Simulation summary

Within r2SCAN, a freestanding 1.16-nm-thick (0001)-oriented thin film of hexagonal Ti in P6₃/mmc, hexagonal (5 atomic layers, 300 K, current along [1-100]) (remark: not checked against measurements; magnetic here, unlike the bulk, perhaps spuriously; functionals differ widely on its moments) is found to have a Sharvin conductance per width G_Sh/W at a Fermi-level offset of -0.2 eV of 7.08 G₀/nm, a Sharvin conductance per width G_Sh/W at a Fermi-level offset of -0.1 eV of 7.20 G₀/nm, a Sharvin conductance per width G_Sh/W at a Fermi-level offset of +0.1 eV of 8.40 G₀/nm and a Sharvin conductance per width G_Sh/W at a Fermi-level offset of +0.2 eV of 11.3 G₀/nm.

Within PBEsol on rescaled r²SCAN geometries, a freestanding 0.2-nm-thick (112)-oriented thin film of tetragonal Pt₂Si in I4/mmm, tetragonal (1 atomic layer, 300 K, current along [11-1]) (remark: not checked against measurements) is found to have a conductance per unit width in the ballistic limit of 2.74 G₀/nm, a Sharvin conductance per unit area of 1.05 ×10¹⁵ S/m², a ballistic conductance per unit area relative to bulk of 1.29 and an electrical conductivity normalized to the bulk value for the same constant relaxation time of 1.23.

A freestanding 1.16-nm-thick (101)-oriented thin film of tetragonal Al₃Hf in I4/mmm, tetragonal (D022 structure, 13 atomic layers, both faces Al-terminated and cut 0.90 Å above the next Al layer, 300 K, current along [010]) was studied in RPBE on rescaled r²SCAN geometries (remark: not checked against measurements; partly reconstructed from the ideal cut), where its Sharvin conductance per width G_Sh/W at a Fermi-level offset of -0.2 eV equals 6.84 G₀/nm, its Sharvin conductance per width G_Sh/W at a Fermi-level offset of -0.1 eV equals 6.61 G₀/nm, its Sharvin conductance per width G_Sh/W at a Fermi-level offset of +0.1 eV equals 5.01 G₀/nm and its Sharvin conductance per width G_Sh/W at a Fermi-level offset of +0.2 eV equals 4.69 G₀/nm.

Within r2SCAN, a freestanding 0.5-nm-thick (100)-oriented thin film of cubic Al₂Sc in Fd3̄m, cubic (5 atomic layers, both faces Al-terminated, 300 K, current along the less conductive in-plane <110> axis) (remark: not checked against measurements) is found to have a Sharvin conductance per width G_Sh/W at a Fermi-level offset of -0.2 eV of 3.92 G₀/nm, a Sharvin conductance per width G_Sh/W at a Fermi-level offset of -0.1 eV of 3.44 G₀/nm, a Sharvin conductance per width G_Sh/W at a Fermi-level offset of +0.1 eV of 1.99 G₀/nm and a Sharvin conductance per width G_Sh/W at a Fermi-level offset of +0.2 eV of 2.04 G₀/nm.

Within RPBE on rescaled r²SCAN geometries, a free-standing 0.83 nm thick (110) film of PtAl2 in Fm-3m (4 atomic layers, 300 K, current along [001]) (remark: not checked against measurements) is found to have a Sharvin conductance per width G_Sh/W at a Fermi-level offset of -0.2 eV of 6.93 G₀/nm, a Sharvin conductance per width G_Sh/W at a Fermi-level offset of -0.1 eV of 7.19 G₀/nm, a Sharvin conductance per width G_Sh/W at a Fermi-level offset of +0.1 eV of 6.11 G₀/nm and a Sharvin conductance per width G_Sh/W at a Fermi-level offset of +0.2 eV of 7.06 G₀/nm.

Within PBEsol on rescaled r²SCAN geometries, a free-standing 1.3 nm thick (0001) film of TaN in P-6m2 (9 atomic layers, both faces Ta-terminated, with 6.7 F atoms/nm² adsorbed in an ordered layer on the top face, 300 K, current along [1-100]) (remark: not checked against measurements; a slightly lower magnetic state may exist) is found to have a Sharvin conductance per width G_Sh/W at a Fermi-level offset of -0.2 eV of 6.54 G₀/nm, a Sharvin conductance per width G_Sh/W at a Fermi-level offset of -0.1 eV of 6.01 G₀/nm, a Sharvin conductance per width G_Sh/W at a Fermi-level offset of +0.1 eV of 4.77 G₀/nm and a Sharvin conductance per width G_Sh/W at a Fermi-level offset of +0.2 eV of 4.01 G₀/nm.

Within PBEsol + non-self-consistent spin-orbit coupling on rescaled r²SCAN geometries, a freestanding 0.9-nm-thick (0001)-oriented thin film of hexagonal Pd₂Si in P6̄2m, hexagonal (5 atomic layers, both faces Pd/Si-terminated and cut 1.75 Å above the next Pd/Si layer, 300 K, current along [1-100]) (remark: not checked against measurements) is found to have a Sharvin conductance per width G_Sh/W at a Fermi-level offset of +0.2 eV of 4.84 G₀/nm.

A free-standing 1.21 nm thick (110) film of Rh in Fm-3m (9 atomic layers, with 9.8 F atoms/nm² adsorbed in an ordered layer on the top face, 300 K, current along [1-10]) was studied in PBEsol on rescaled r²SCAN geometries (remark: not checked against measurements; functionals differ widely on its moments), where its conductance per unit width in the ballistic limit equals 23.5 G₀/nm, its Sharvin conductance per unit area equals 1.52 ×10¹⁵ S/m², its ballistic conductance per unit area relative to bulk equals 0.651, its electrical conductivity normalized to the bulk value for the same constant relaxation time equals 0.452 and its ballistic conductance relative to the clean film along the same crystal direction equals 0.863.

A freestanding 0.91-nm-thick (112)-oriented thin film of tetragonal Al₃Ti in I4/mmm, tetragonal (D022 structure, 4 atomic layers, 300 K, current along [11-1]) was studied in PBEsol on rescaled r²SCAN geometries (remark: not checked against measurements; functionals differ widely on its moments), where its Sharvin conductance per width G_Sh/W at a Fermi-level offset of -0.2 eV equals 5.45 G₀/nm, its Sharvin conductance per width G_Sh/W at a Fermi-level offset of -0.1 eV equals 5.96 G₀/nm, its Sharvin conductance per width G_Sh/W at a Fermi-level offset of +0.1 eV equals 4.88 G₀/nm and its Sharvin conductance per width G_Sh/W at a Fermi-level offset of +0.2 eV equals 4.46 G₀/nm.

A freestanding 0.76-nm-thick (111)-oriented thin film of cubic CoSi in P2₁3, cubic (12 atomic layers, unlike faces with the top one Co-terminated and cut 0.71 Å above the next Si layer, with 3 Cl atoms/nm² adsorbed in an ordered layer on the top face, 300 K, current along [1-21]) was studied in PBEsol on rescaled r²SCAN geometries (remark: not checked against measurements; functionals differ widely on its moments), where its Sharvin conductance per width G_Sh/W at a Fermi-level offset of -0.2 eV equals 2.67 G₀/nm, its Sharvin conductance per width G_Sh/W at a Fermi-level offset of -0.1 eV equals 2.91 G₀/nm, its Sharvin conductance per width G_Sh/W at a Fermi-level offset of +0.1 eV equals 2.15 G₀/nm and its Sharvin conductance per width G_Sh/W at a Fermi-level offset of +0.2 eV equals 2.64 G₀/nm.

A freestanding 1.91-nm-thick (101̄0)-oriented thin film of hexagonal Re in P6₃/mmc, hexagonal (16 atomic layers, both faces Re-terminated and cut 0.80 Å above the next layer, 300 K, current along [1-210]) was studied in r2SCAN (remark: not checked against measurements), where its Sharvin conductance per width G_Sh/W at a Fermi-level offset of -0.2 eV equals 25.4 G₀/nm, its Sharvin conductance per width G_Sh/W at a Fermi-level offset of -0.1 eV equals 25.7 G₀/nm, its Sharvin conductance per width G_Sh/W at a Fermi-level offset of +0.1 eV equals 25.8 G₀/nm and its Sharvin conductance per width G_Sh/W at a Fermi-level offset of +0.2 eV equals 26.0 G₀/nm.

Within r²SCAN on rescaled PBEsol geometries, a freestanding 0.79-nm-thick (0001)-oriented thin film of hexagonal Co in P6₃/mmc, hexagonal (4 atomic layers, with 9.6 O atoms/nm² adsorbed in an ordered layer on the top face, 300 K, current along [1-100]) (remark: not checked against measurements) is found to have a conductance per unit width in the ballistic limit of 8.50 G₀/nm, a Sharvin conductance per unit area of 0.823 ×10¹⁵ S/m², a ballistic conductance per unit area relative to bulk of 0.800, an electrical conductivity normalized to the bulk value for the same constant relaxation time of 0.570 and a ratio of majority-spin to total ballistic conductance of 42 %.

A freestanding 0.71-nm-thick (101̄0)-oriented thin film of trigonal Ta₂N in P3̄m1, trigonal (8 atomic layers, both faces Ta-terminated and cut 0.89 Å above the next Ta layer, 300 K, current along [0001]) was studied in RPBE on rescaled r²SCAN geometries (remark: not checked against measurements; functionals differ widely on its moments), where its conductance per unit width in the ballistic limit equals 7.06 G₀/nm, its Sharvin conductance per unit area equals 0.764 ×10¹⁵ S/m², its ballistic conductance per unit area relative to bulk equals 0.855 and its electrical conductivity normalized to the bulk value for the same constant relaxation time equals 0.401.

Within PBEsol on rescaled r²SCAN geometries, a free-standing 1.7 nm thick (100) film of AuAl2 in Fm-3m (11 atomic layers, both faces Al-terminated, 300 K, current along [001]) (remark: not checked against measurements) is found to have a conductance per unit width in the ballistic limit of 17.3 G₀/nm, a Sharvin conductance per unit area of 0.791 ×10¹⁵ S/m², a ballistic conductance per unit area relative to bulk of 1.07 and an electrical conductivity normalized to the bulk value for the same constant relaxation time of 0.824.

A free-standing 1.48 nm thick (11-20) film of Pd2Al3 in P-3m1 (7 atomic layers, 300 K, current along [0001]) was studied in RPBE on rescaled r²SCAN geometries (remark: not checked against measurements), where its Sharvin conductance per width G_Sh/W at a Fermi-level offset of -0.2 eV equals 10.2 G₀/nm, its Sharvin conductance per width G_Sh/W at a Fermi-level offset of -0.1 eV equals 10.4 G₀/nm, its Sharvin conductance per width G_Sh/W at a Fermi-level offset of +0.1 eV equals 10.1 G₀/nm and its Sharvin conductance per width G_Sh/W at a Fermi-level offset of +0.2 eV equals 9.60 G₀/nm.

A free-standing 1.06 nm thick (100) film of TiN in Fm-3m (5 atomic layers, with 5.6 Cl atoms/nm² adsorbed in an ordered layer on the top face, 300 K, current along [001]) was studied in PBEsol on rescaled r²SCAN geometries (remark: not checked against measurements), where its Sharvin conductance per width G_Sh/W at a Fermi-level offset of -0.2 eV equals 12.2 G₀/nm, its Sharvin conductance per width G_Sh/W at a Fermi-level offset of -0.1 eV equals 12.6 G₀/nm, its Sharvin conductance per width G_Sh/W at a Fermi-level offset of +0.1 eV equals 14.4 G₀/nm and its Sharvin conductance per width G_Sh/W at a Fermi-level offset of +0.2 eV equals 14.8 G₀/nm.

Within r2SCAN, a free-standing 0.75 nm thick (101) film of CuAl2 in I4/mcm (12 atomic layers, both faces Al-terminated and cut 0.34 Å above the next Cu layer, with 4.3 F atoms/nm² adsorbed in an ordered layer on the top face, 300 K, current along [1-1-1]) (remark: not checked against measurements) is found to have a Sharvin conductance per width G_Sh/W at a Fermi-level offset of -0.2 eV of 4.72 G₀/nm, a Sharvin conductance per width G_Sh/W at a Fermi-level offset of -0.1 eV of 5.23 G₀/nm, a Sharvin conductance per width G_Sh/W at a Fermi-level offset of +0.1 eV of 4.75 G₀/nm and a Sharvin conductance per width G_Sh/W at a Fermi-level offset of +0.2 eV of 4.15 G₀/nm.

Within PBEsol on rescaled r²SCAN geometries, a freestanding 0.65-nm-thick (112̄0)-oriented thin film of hexagonal MoP in P6̄m2, hexagonal (4 atomic layers, with 5.6 O atoms/nm² adsorbed in an ordered layer on the top face, 300 K, current along [0001]) (remark: not checked against measurements; a lower magnetic state may have been missed; functionals differ widely on its moments) is found to have a Sharvin conductance per width G_Sh/W at a Fermi-level offset of -0.2 eV of 4.70 G₀/nm, a Sharvin conductance per width G_Sh/W at a Fermi-level offset of -0.1 eV of 4.41 G₀/nm, a Sharvin conductance per width G_Sh/W at a Fermi-level offset of +0.1 eV of 4.11 G₀/nm and a Sharvin conductance per width G_Sh/W at a Fermi-level offset of +0.2 eV of 4.74 G₀/nm.

Within PBEsol + non-self-consistent spin-orbit coupling on rescaled r²SCAN geometries, a freestanding 0.42-nm-thick (111)-oriented thin film of cubic OsSi in Pm3̄m, cubic (5 atomic layers, both faces Si-terminated, 300 K, current along [1-21]) (remark: not checked against measurements) is found to have a conductance per unit width in the ballistic limit of 4.90 G₀/nm, a Sharvin conductance per unit area of 0.896 ×10¹⁵ S/m², a ballistic conductance per unit area relative to bulk of 2.61 and an electrical conductivity normalized to the bulk value for the same constant relaxation time of 1.56.

A freestanding 0.71-nm-thick (111)-oriented thin film of cubic Ag in Fm3̄m, cubic (3 atomic layers, with 6.9 H atoms/nm² adsorbed in an ordered layer on the top face, 300 K, current along [1-21]) was studied in PBEsol on rescaled r²SCAN geometries (remark: not checked against measurements), where its Sharvin conductance per width G_Sh/W at a Fermi-level offset of -0.2 eV equals 5.89 G₀/nm, its Sharvin conductance per width G_Sh/W at a Fermi-level offset of -0.1 eV equals 5.65 G₀/nm, its Sharvin conductance per width G_Sh/W at a Fermi-level offset of +0.1 eV equals 5.60 G₀/nm and its Sharvin conductance per width G_Sh/W at a Fermi-level offset of +0.2 eV equals 5.92 G₀/nm.

A free-standing 1.47 nm thick (100) film of Cu3Al in Pmmn (with the a axis shorter than b, 7 atomic layers, 300 K, current along [010]) was studied in PBEsol on rescaled r²SCAN geometries (remark: not checked against measurements), where its Sharvin conductance per width G_Sh/W at a Fermi-level offset of -0.2 eV equals 16.6 G₀/nm, its Sharvin conductance per width G_Sh/W at a Fermi-level offset of -0.1 eV equals 16.4 G₀/nm, its Sharvin conductance per width G_Sh/W at a Fermi-level offset of +0.1 eV equals 18.0 G₀/nm and its Sharvin conductance per width G_Sh/W at a Fermi-level offset of +0.2 eV equals 18.2 G₀/nm.

Within r2SCAN, a free-standing 0.85 nm thick (110) film of OsAl in Pm-3m (4 atomic layers, 300 K, current along [1-10]) (remark: not checked against measurements) is found to have a conductance per unit width in the ballistic limit of 10.9 G₀/nm, a Sharvin conductance per unit area of 0.996 ×10¹⁵ S/m², a ballistic conductance per unit area relative to bulk of 0.733 and an electrical conductivity normalized to the bulk value for the same constant relaxation time of 0.556.

Within PBEsol on rescaled r²SCAN geometries, a freestanding 3-nm-thick (010)-oriented thin film of orthorhombic NiSi in Pnma, orthorhombic (18 atomic layers, with 3.5 N atoms/nm² adsorbed in an ordered layer on the top face, 300 K, current along [001]) (remark: not checked against measurements) is found to have a conductance per unit width in the ballistic limit of 14.1 G₀/nm, a Sharvin conductance per unit area of 0.365 ×10¹⁵ S/m², a ballistic conductance per unit area relative to bulk of 0.713, an electrical conductivity normalized to the bulk value for the same constant relaxation time of 0.477 and a ballistic conductance relative to the clean film along the same crystal direction of 0.859.

Within RPBE on rescaled r²SCAN geometries, a freestanding 3.02-nm-thick (111)-oriented thin film of cubic ScAl in Pm3̄m, cubic (31 atomic layers, both faces Al-terminated, 300 K, current along [1-21]) (remark: not checked against measurements) is found to have a conductance per unit width in the ballistic limit of 9.62 G₀/nm, a Sharvin conductance per unit area of 0.244 ×10¹⁵ S/m², a ballistic conductance per unit area relative to bulk of 0.637 and an electrical conductivity normalized to the bulk value for the same constant relaxation time of 0.437.

Within RPBE on rescaled r²SCAN geometries, a freestanding 0.46-nm-thick (100)-oriented thin film of cubic Nb₃Al in Pm3̄n, cubic (3 atomic layers, both faces Al/Nb-terminated, 300 K, current along the more conductive in-plane <100> axis) (remark: not checked against measurements; functionals differ widely on its moments) is found to have a conductance per unit width in the ballistic limit of 4.29 G₀/nm, a Sharvin conductance per unit area of 0.724 ×10¹⁵ S/m², a ballistic conductance per unit area relative to bulk of 0.754, an electrical conductivity normalized to the bulk value for the same constant relaxation time of 0.941 and a ratio of majority-spin to total ballistic conductance of 60 %.

Within r2SCAN, a freestanding 0.65-nm-thick (0001)-oriented thin film of hexagonal Os in P6₃/mmc, hexagonal (3 atomic layers, with 7.7 H atoms/nm² adsorbed in an ordered layer on the top face, 300 K, current along [1-100]) (remark: not checked against measurements) is found to have a conductance per unit width in the ballistic limit of 11.0 G₀/nm, a Sharvin conductance per unit area of 1.31 ×10¹⁵ S/m², a ballistic conductance per unit area relative to bulk of 1.17, an electrical conductivity normalized to the bulk value for the same constant relaxation time of 0.925 and a ballistic conductance relative to the clean film along the same crystal direction of 0.906.

A freestanding 0.91-nm-thick (010)-oriented thin film of orthorhombic TiSi in Pnma, orthorhombic (5 atomic layers, 300 K, current along [100]) was studied in RPBE on rescaled r²SCAN geometries (remark: not checked against measurements; very sensitive to the Fermi level), where its conductance per unit width in the ballistic limit equals 1.48 G₀/nm, its Sharvin conductance per unit area equals 0.125 ×10¹⁵ S/m², its ballistic conductance per unit area relative to bulk equals 0.515 and its electrical conductivity normalized to the bulk value for the same constant relaxation time equals 0.236.

Within r2SCAN, a freestanding 0.21-nm-thick (100)-oriented thin film of tetragonal W₂N in I4₁/amd, tetragonal (1 atomic layer, 300 K, current along [001]) (remark: not checked against measurements; magnetic here, unlike the bulk, perhaps spuriously) is found to have a Sharvin conductance per width G_Sh/W at a Fermi-level offset of -0.2 eV of 1.87 G₀/nm, a Sharvin conductance per width G_Sh/W at a Fermi-level offset of -0.1 eV of 2.15 G₀/nm, a Sharvin conductance per width G_Sh/W at a Fermi-level offset of +0.1 eV of 3.25 G₀/nm and a Sharvin conductance per width G_Sh/W at a Fermi-level offset of +0.2 eV of 2.74 G₀/nm.

Within RPBE on rescaled r²SCAN geometries, a freestanding 1.78-nm-thick (110)-oriented thin film of cubic ZrN in Fm3̄m, cubic (11 atomic layers, 300 K, current along [001]) (remark: not checked against measurements) is found to have a Sharvin conductance per width G_Sh/W at a Fermi-level offset of -0.2 eV of 17.6 G₀/nm, a Sharvin conductance per width G_Sh/W at a Fermi-level offset of -0.1 eV of 18.5 G₀/nm, a Sharvin conductance per width G_Sh/W at a Fermi-level offset of +0.1 eV of 20.2 G₀/nm and a Sharvin conductance per width G_Sh/W at a Fermi-level offset of +0.2 eV of 20.9 G₀/nm.

A freestanding 1.14-nm-thick (001)-oriented thin film of tetragonal TaP in I4₁md, tetragonal (8 atomic layers, unlike faces with the top one Ta-terminated, with 9 Cl atoms/nm² adsorbed in an ordered layer on the top face, 300 K, current along the more conductive in-plane <100> axis) was studied in PBEsol + non-self-consistent spin-orbit coupling on rescaled r²SCAN geometries (remark: not checked against measurements), where its Sharvin conductance per width G_Sh/W at a Fermi-level offset of -0.2 eV equals 8.47 G₀/nm, its Sharvin conductance per width G_Sh/W at a Fermi-level offset of -0.1 eV equals 7.97 G₀/nm, its Sharvin conductance per width G_Sh/W at a Fermi-level offset of +0.1 eV equals 5.90 G₀/nm and its Sharvin conductance per width G_Sh/W at a Fermi-level offset of +0.2 eV equals 4.41 G₀/nm.

A freestanding 1.84-nm-thick (110)-oriented thin film of cubic Ni in Fm3̄m, cubic (15 atomic layers, 300 K, current along [001]) was studied in r²SCAN on rescaled PBEsol geometries (remark: not checked against measurements), where its conductance per unit width in the ballistic limit equals 30.6 G₀/nm, its Sharvin conductance per unit area equals 1.29 ×10¹⁵ S/m², its ballistic conductance per unit area relative to bulk equals 0.764, its electrical conductivity normalized to the bulk value for the same constant relaxation time equals 0.699 and its ratio of majority-spin to total ballistic conductance equals 36 %.

A free-standing 1.89 nm thick (110) film of HfSi2 in Cmcm (32 atomic layers, both faces Si-terminated and cut 0.38 Å above the next Si layer, 300 K, current along [1-10]) was studied in r2SCAN (remark: not checked against measurements), where its conductance per unit width in the ballistic limit equals 4.26 G₀/nm, its Sharvin conductance per unit area equals 0.174 ×10¹⁵ S/m², its ballistic conductance per unit area relative to bulk equals 0.719 and its electrical conductivity normalized to the bulk value for the same constant relaxation time equals 0.425.